Calculated properties

According to LDA (VWN), Al8Cu2RuCo (space group No. 139) (remark: doubtful: it includes the strain energy of another functional's geometry) has a mixing enthalpy with respect to P4/mmm RuCuAl4 and P4/mmm CoCuAl4 of 5.384 meV atom⁻¹.